Computed values

Crystal; Space group; Theory; Remark; Magnetic moment [μB per atom]
MgAlO(OH)₃; Pm, monoclinic; r²SCAN+rVV10; -; 0.00
ScTiGa₂; Fm-3m, cubic; DFT-r2SCAN; -; 0.00
WSbO₅F; Imma, orthorhombic; DFT-r2SCAN; -; 0.00
YTaWB₆; P6mm, hexagonal; DFT-PBE; -; 0.00
NaCoSeCl; P4/nmm; r²SCAN+rVV10; -; 0.00
hcp MoH; -; DFT-r2SCAN; -; 0.00
Li₂TaB₄H₂; P6/mmm, hexagonal; DFT-r2SCAN; -; 0.00
pyrite-type magnesium peroxide; -; PBE0; -; 0.00
RbFePdF₆; P4/nmm, tetragonal; r²SCAN+U; -; 0.33
FeMoO₄ (iron(II) molybdate); C2/m, monoclinic; DFT-r2SCAN; -; 0.00
TbPdAu₆; Fm-3m, cubic; DFT-r2SCAN; 4f moments left out; 0.00
SnICl; Pnma, orthorhombic; optB86b-vdW; -; 0.00
Sr₂ZnSi₃; Fmmm, orthorhombic; DFT-r2SCAN; -; 0.00
NdZnSb₂; P4/nmm, tetragonal; r²SCAN+rVV10; 4f moments left out; 0.00
NaBa₃BiO₆; R-3c, rhombohedral; r²SCANh; -; 0.00
RuO(SeO3); C2/m; r²SCAN+rVV10; -; 0.00
PSBr₃; Pnma, orthorhombic; r²SCAN+D4; -; 0.00
WSeICl₂; Immm, orthorhombic; r²SCAN+rVV10; -; 0.00
LuCuS₂; P3m1, trigonal; HSEsol; -; 0.00
NaCu₂F₆; P4₁, tetragonal; DFT-r2SCAN; -; 0.00
Te15Br2Cl2; P1; r²SCAN+rVV10; -; 0.00
ordered Hf₀.₇₅Zr₀.₂₅N; Pm-3m, cubic; DFT-r2SCAN; -; 0.00
Ba₂HfReO₆; Pmma, orthorhombic; DFT-r2SCAN; -; 0.00
RaBe₂SeBr₄; P-42₁m, tetragonal; r²SCAN+rVV10; -; 0.00